Computed values

| Crystal | System | Theory | Remark | ¹¹⁵In quadrupolar coupling constant C_Q [MHz] | Electric field gradient asymmetry parameter |
|---|---|---|---|---|---|
| amorphous InGaZnO4 of low density (5.24 g/cm³) | In atom (bonded to 5 O and 1 H; to 5 O without the defect; 1.96 Å from the defect) at interstitial H (charge -1; as H on metal; nearest metals Zn at 1.6 Å, In at 2.0 Å, Ga at 2.9 Å, Ga at 3.1 Å and In at 3.3 Å) | r²SCAN | such values missed their lab check, which had only other elements; a learned potential made the glass; usually not the lowest form at this charge | -84 | 0.54 |